DFT results

formula & space group & system & functional & remark & result \\
\hline
orthorhombic B3CoV & Cmcm & relaxed using the r2SCAN functional, c the shortest axis and b the longest & PBEsol & - & Sharvin conductance per unit area through the (001) plane 0.664 ×10¹⁵ S/m²; Sharvin conductance per unit area through the (100) plane 0.612 ×10¹⁵ S/m²; Sharvin conductance per unit area through the (010) plane 0.340 ×10¹⁵ S/m²; Sharvin conductance per unit area through the (110) plane 0.605 ×10¹⁵ S/m²; Sharvin conductance per unit area through the (101) plane 0.611 ×10¹⁵ S/m²; Sharvin conductance per unit area through the (011) plane 0.657 ×10¹⁵ S/m² \\
electron-induced fragmentation of gas-phase OF into F⁺, a neutral oxygen atom and 2 outgoing electrons & - & - & ωB97M-V//ωB97X-D3(BJ) & not checked against measurements & thermochemical reaction threshold ΔE(0 K) 19.72 eV \\
Zn_Ir defect 0.8 Å beneath the Si-terminated (011) surface of IrSi & - & shortest axis b, longest axis c & rev-vdW-DF2 & this method missed its lab check on pure metals; reference state: a whole plane shifted sideways, so it may depend on the slab's size & E_segr from a like site at 3.5 Å depth to this site (negative if exothermic) -0.40 eV \\
amorphous HfO2 with 6.7 OH per nm² & - & reaction APTES → C9H22NO3Si* + H* (by N-H scission; APTES = (3-aminopropyl)triethoxysilane), 1.19 nm² cell, gas at 10 Pa & transition-state theory on HSE06-D3(BJ)//r2SCAN+rVV10 & r2SCAN+rVV10 missed its lab check on sticking probabilities; a higher saddle may lie on the way; an unconfirmed saddle; one patch of a glass that a learned potential made; with estimated vibrations & log k (base 10, k in s⁻¹) for the surface reaction from the adsorbed state at 250 °C -0.7 \\
thermal ALD of RuSi on Ru/Si-terminated CsCl-type RuSi(110) from Ru(dmbd)(CO)3, then SiHCl3, then H2 & - & doses: 10 Pa for 2 s then 100 Pa for 10 s then 100 Pa for 10 s, with 5 s purges, dmbd: 2,3-dimethylbutadiene & a mean-field microkinetic model on optB88-vdW//rev-vdW-DF2 (worse than guessing on published processes) & this model missed its lab check; growth from the precursor alone may be false; the model has no sink for the precursor's carbon, so any that stays limits growth; some by-products' volatility is assumed; no growth of RuSi, with solid C favoured; that may be false, as this functional puts deposition too far uphill; not yet steady & net growth per cycle of ruthenium at a deposition temperature of 100 °C 0.00 atoms/nm²; net growth per cycle of silicon at a deposition temperature of 100 °C 0.00 atoms/nm² \\
diamond cubic Si & Fd-3m & Sn on Si's site next to interstitial C, charge +1, spin 1/2, about Cs symmetry, nucleus: Si with 1 C at 1.78 Å and 3 Si at 2.31 to 2.65 Å, 1.78 Å from the atom with the most spin & PBEsol on HSE06 geometries & sensitive to the k-mesh; rough, as it's sensitive to the k-mesh; the isotropic part lacks core polarization & ²⁹Si a_iso 7.77 MHz; ²⁹Si anisotropic hyperfine parameter b (with A∥ = a + 2b) -0.18 MHz \\
H interstitial in amorphous In-Zn-O (In:Zn = 1:5) & - & EF at the CBM, referenced to ½H2 & r2SCAN & a learned potential made the glass; not checked against measurements & standard deviation among samples of the formation energy at the energetically most favorable site, charge +1 0.10 eV; standard deviation of the per-sample minimum formation energy over sites for q = -1 (non-hydride configurations excluded at q = -1) 0.28 eV \\
N_O in amorphous In-Ga-Zn-O (In:Ga:Zn = 3:2:1) & - & O site, original bond lengths Ga–O 1.91 Å, In–O 2.17 and 2.21 Å, Zn–O 2.24 Å & DD-PBE0 & a learned potential made the glass; not checked against measurements, and a related check on crystals missed; one site in one model & transition level (-/+) below Ec 1.34 eV; transition level (-/+) above Ev 1.90 eV \\
polar Pca2_1 Hf0.5Zr0.5O2(001) slab between the (110) faces of two rhodium electrodes shorted together & - & 8 cation planes thick, ordered alloy, fcc Rh strained to fit the film, abrupt single-domain model, polarization counted from cubic fluorite, polarized from bottom to top, with one O vacancy in the outermost layer at the top interface, one per 79 Å², neutral cell & r2SCAN+rVV10 & not checked against measurements & post-relaxation distance from the vacant lattice site to the closest Zr 2.10 Å; post-relaxation distance from the vacant lattice site to the closest Rh 2.19 Å; post-relaxation distance from the vacant lattice site to the closest O 1.92 Å; post-relaxation distance from the vacant lattice site to the closest Hf 1.72 Å \\
monoclinic gallium sesquioxide & - & vacancy-N pair (VO–NO), charge +1, on the Ga site with 4 O at 1.84 to 1.87 Å, the O site with 4 Ga at 1.87 to 2.08 Å and the O site with 4 Ga at 1.87 to 2.08 Å & r2SCAN & such values missed their lab check, which had only other elements & Ga 2p binding energy shift relative to defect-free bulk in the initial-state approximation (single atom 2.2 Å from the defect centre) 0.71 eV; Ga 2p binding energy shift relative to defect-free bulk in the initial-state approximation (single atom 2.5 Å from the defect centre) 0.36 eV; Ga 2p binding energy shift relative to defect-free bulk in the initial-state approximation (single atom 2.6 Å from the defect centre) 0.36 eV; Ga 2p binding energy shift relative to defect-free bulk in the initial-state approximation (single atom 3.1 Å from the defect centre) 0.68 eV; Ga 2p binding energy shift relative to defect-free bulk in the initial-state approximation (single atom 3.5 Å from the defect centre) -0.05 eV; Ga 2p binding energy shift relative to defect-free bulk in the initial-state approximation (single atom 4.7 Å from the defect centre) 0.00 eV \\
gas-phase dissociative ionization e⁻ + Zr(NEtMe)2 → Zr(NEtMe)⁺ (rearranged) + NEtMe + 2 e⁻ & - & - & B2GP-PLYP-D3(BJ)//ωB97X-D3(BJ) & not checked against measurements; a ground state's spin is unsure & thermochemical reaction threshold ΔE(0 K) 9.44 eV \\
gaseous HfI(NMe2) & - & name: (dimethylamido)iodohafnium & ωB97X-D3(BJ) & - & distance between the hafnium and iodine atoms 2.667 Å; distance between the hafnium and nitrogen atoms 1.988 Å; iodine–hafnium–nitrogen angle 137 deg \\
dissociative electron attachment to gas-phase SiHClBrI yielding H⁻ and SiClBrI & - & - & CCSD(T)//ωB97X-D3(BJ) & not checked against measurements & thermochemical reaction threshold ΔE(0 K) 3.02 eV \\
individual Al atom on the (111) surface of Ir & - & not reacted with the substrate & RPBE & the same calculation in r2SCAN+rVV10 missed its lab check & single-atom adsorption strength relative to the gas-phase atom (higher = more strongly bound) 3.94 eV \\
α-aluminum(III) oxide & - & Ir substituting for Al (IrAl), lowest-energy configuration for each charge state & HSE06 & not checked against measurements & V_rel (q = +1, EF = VBM) 6.6 Å³; defect relaxation volume in charge state +1 at EF = E_CBM 14.8 Å³ \\
Cu-adsorbed CuAl2(110) (θ phase, Al-terminated, one adatom per supercell) & - & cut with its top layer 1.35 Å above the next (Al) layer, termination variant 1, 163 Å² surface cell & r2SCAN + Boltzmann transport & this method missed its lab check on pure metals & diffuse scattering fraction 1 - p (0 for specular scattering) 0.409; Δρ·d per surface, thick-film limit, averaged over current directions 5.35 μΩ cm nm; (ρ_film − ρ0)·t/2 for a thick film with two identical surfaces, j ∥ [001] 4.43 μΩ cm nm; (ρ_film − ρ0)·t/2 for a thick film with two identical surfaces, j ∥ [1-10] 6.29 μΩ cm nm; defect cross-section for diffuse scattering 3.7 Å²; rise in ρd above the clean-surface value, normalised to one defect per nm² 0.48 μΩ cm nm \\
hcp elemental ruthenium & P63/mmc & Cu–vacancy pair (VRu–CuRu), most stable configuration on the diffusion path & PBEsol & this method missed its lab check & algebraically smallest eigenvalue of Pij, the elastic dipole tensor (positive if the crystal expands) -12.9 eV; second-largest principal component of the elastic dipole tensor (positive if the defect expands the lattice) -11.0 eV; largest principal value of the elastic dipole tensor (positive for lattice expansion) -9.0 eV \\
La substituting for Hf at the 180° domain wall on (010) in ferroelectric orthorhombic (Pca2_1) HfO2 & - & opposite tetragonal-mode signs in the two domains, no polar-layer offset (locally Pbca), q = -1, defect at nonpolar parent coordinates (0, 0, 0), 53 Å² of DW per defect, DW motion with O crossing the cation plane & HSE06 on r2SCAN+rVV10 geometries & not checked against measurements; uncorrected for its images' field, which can attract the wall & migration barrier for the domain-wall step through the defect, easier direction 0.945 eV; domain-wall step barrier through the defect, harder direction 1.017 eV; ΔE_barrier for the DW to pass the defect, overall, easier direction 1.045 eV; overall migration barrier of the domain wall past the defect in the harder direction 1.123 eV \\
underdense amorphous InGaZnO4 of density 5.24 g/cm³ & - & O atom (bonded to 2 In and 2 Zn; to 2 In and 1 Zn without the defect; 3.39 Å from the defect) at interstitial H (charge -1; as a hydroxyl; nearest metals In at 2.6 Å, In at 2.6 Å, Ga at 2.7 Å, Ga at 2.8 Å and In at 2.8 Å) & r2SCAN & not checked against measurements; a learned potential made the glass; metals trap two of the electrons, and in HSE06 such forms are almost never as stable as charge +1; without the cell's charged background, about 0.2 eV higher per unit of positive charge; with the core hole its sign may differ & O 1s binding energy shift in the initial-state approximation, relative to the O mean in the pristine film -0.17 eV; initial-state oxygen 1s core-electron binding energy minus that of the same atom without the defect -0.07 eV \\
polar orthorhombic (Pca21) Hf0.5Zr0.5O2 with Mg on 3.12% of the cation sites and compensating vacancies on 1.56% of the O sites & - & (111) film at +2% biaxial strain, one quasi-random Zr16Hf15MgO63 cell, uniform polarization reversal with oxygen crossing the cation planes, through Pbcm & HSE06 on r2SCAN+rVV10 geometries & - & calculated band gap (at the transition state) 5.0 eV \\
pseudomorphic Al0.25Ga0.75N on GaN(0001) & - & Ga atom (bonded to 1 H at 1.84 Å and 4 N at 1.98 to 2.04 Å; bonded to the added H; 4.2 Å into the Al0.25Ga0.75N from the interface at the Ga face (0001) of GaN) (the higher in binding energy of 2 such) at interstitial H (charge -1; 4.8 Å into the Al0.25Ga0.75N from the interface at the Ga face (0001) of GaN) in a stack & r2SCAN ΔSCF on HSE06 geometries & atoms' shifts narrowly missed their lab check; one small model of the interface; the alloy is an ordered stand-in; includes this model's interface dipole & Ga 2p binding energy shift referenced to the average in the interior of defect-free GaN -0.58 eV \\
amorphous In2O3 & - & O atom (bonded to 4 In; 3.37 Å from the defect) at an O vacancy (charge 0; the missing O was bonded to 4 In; nearest metals In at 1.6 Å, In at 1.8 Å, In at 2.4 Å, In at 2.5 Å and In at 3.7 Å) & r2SCAN & such values missed their lab check; a learned potential made the glass & oxygen-17 quadrupolar coupling C_Q 2.65 MHz; EFG asymmetry parameter η 0.66 \\
α-gallium mononitride & - & Ag substituting for Ga (AgGa), total magnetization (μB): 1 for q = -1, 0 for q = -2, metastable minimum for q = -1 & r2SCAN & - & ΔQ (-1/-2) 1.42 amu^½ Å; maximum ionic displacement between the -1 and -2 charge states 0.14 Å \\
amorphous Si3N4 with 4.3 NH2 and 4.3 NH per nm² & - & reaction RuO4 → RuO4* (in which the surface's Si-N bond parts) at a full inhibitor layer of 2,2,6,6-tetramethyl-3,5-heptanedione (enol) (bound by Hthd + NH2* → C11H19O2* + NH3; 1.7 per nm²), less one molecule per cell,, 1.16 nm² cell, gas at 10 Pa & transition-state theory on r2SCAN+rVV10 & not checked against measurements; from a constrained structure, not a true saddle; its edge-sharing tetrahedra may be unusually reactive; one patch of a glass that a learned potential made; the final products' energy is unknown; the reference layer relaxed to a lower form; the slab has a lower form; with estimated vibrations & log10 of net reaction events per site per second at 150 °C, disregarding competing reactions -41.5; log10 of net reaction events per site per second at 250 °C, disregarding competing reactions -33.4; log10 of net reaction events per site per second at 350 °C, disregarding competing reactions -27.9 \\
amorphous SiO2 layer between (0001)-oriented ruthenium electrodes with an additional 1.1 oxygen atoms per square nanometre & - & O atom (bonded to 2 Si at 1.62 to 1.67 Å with an angle of 127°; 2.6 Å from the defect's centre; 4.1 Å into the amorphous SiO2 from the electrode's outer plane) at an O vacancy (3.8 Å into the amorphous SiO2 from the electrode's outer plane) in a stack & r2SCAN ΔSCF & atoms' shifts narrowly missed their lab check; one small model of the interface & O 1s BE shift vs. the same atom without the defect -0.43 eV \\
AlN(0001), with OH on three in four of the top Al atoms and H2O on the rest & - & surface O atom (bonded to H and Al, and to Hf of the adsorbate; donating an H bond to Cl; 0.1 Å below the adsorbate-free surface's top heavy atom; one of 3 alike) beside intact adsorbed HfCl4, coverage 1.00 per nm² & PBEsol ΔSCF on r2SCAN+rVV10 geometries & its lab check passed, but had no case like this; the slab has an unscreened polarization field; the surface is metastable, as it has a lower form; the slab's own field lowers the top's lines by roughly 0.55 eV against the substrate's; at best metastable, as a reacted form is lower; a bond of the surface opens & EB(O 1s) (adsorbate-free surface E_vac = 0, calibrated to one experimental line) 536.51 eV \\
clean Mo(110) & - & reaction [CHO2]* + Mo(CO)6 → [CHO2]Mo(CO)5* + CO at a full inhibitor layer of HCOOH (bound by HCOOH → CHO2* + ½ H2; 7.2 per nm²), 10 Pa gas pressure, 1.54 nm² cell & transition-state theory on rev-vdW-DF2//r2SCAN+rVV10 & not checked against measurements; with estimated vibrations & log10 of net reaction events per site per second at 150 °C, disregarding competing reactions -19.1; log10 of net reaction events per site per second at 250 °C, disregarding competing reactions -16.1; log10 of net reaction events per site per second at 350 °C, disregarding competing reactions -14.1 \\
the aqueous cleavage of the Si-O bond of Si(OH)3-OH by HF with HCl & - & 3 further explicit waters, etchant at 1 mol/L, its parts already together, associative path & DLPNO-CCSD(T)/CBS//B3LYP-D4 plus ωB97M-V/SMD solvation & this method missed its lab check & Gibbs free energy barrier at 25 °C (largest rise from the reactants or any preceding minimum) 59.9 kJ mol⁻¹; log10 k (Eyring, per bond, k in s⁻¹, 25 °C, 1 M preassociated etchant) 2.3 \\
SiH4 adsorbed on the α-cristobalite SiO2 (101) surface (4.9 single silanols nm⁻²) & - & molecularly adsorbed at 0.61 per nm² & CCSD(T)-corrected RPA+rSE//r2SCAN+rVV10 & not checked against measurements & adsorption energy, defined as E(adsorbate/surface) − E(surface) − E(free adsorbate) -0.19 eV \\
the aqueous cleavage of the Si-Si bond of Si(OH)F-Si on an edge of a ten-atom cage cut from silicon and capped with H, as on a (100) face (a cluster model of silicon) by HF2⁻ & - & 3 further explicit waters, etchant at 1 mol/L, associative path & B3LYP-D4/C-PCM & this method missed its lab check & rise in G at 25 °C evaluated between the same two points as the ωB97M-V barrier 44.1 kJ mol⁻¹ \\
elementary step CH3CH2CH2* + * → CH3CHCH2* + H* on Al3Ti(110) with Al termination & - & - & harmonic transition-state theory on r2SCAN+rVV10//rev-vdW-DF2 & the same calculation in rev-vdW-DF2 missed its lab check on barriers & log10 of the forward rate constant in s⁻¹ at 200 °C 2.2; log10 of the forward rate constant in s⁻¹ at 300 °C 4.1; log10 of the forward rate constant in s⁻¹ at 400 °C 5.4; log10 of the reverse rate constant in s⁻¹ at 300 °C, per site at unit coverages 8.6 \\
D022 Al3Hf & - & r2SCAN-relaxed structure & r2SCAN+SOC + Boltzmann transport with a constant mean free path & not checked against measurements & three-axis average of the transverse orbital MR at a field-mean free path product of 100 T nm 0.53 %; three-axis average of the transverse orbital MR at a field-mean free path product of 1000 T nm 23 %; orbital contribution to the longitudinal magnetoresistance at Bλ = 100 T nm, averaged over x, y and z 0.20 %; orbital contribution to the longitudinal magnetoresistance at Bλ = 1000 T nm, averaged over x, y and z 8.6 % \\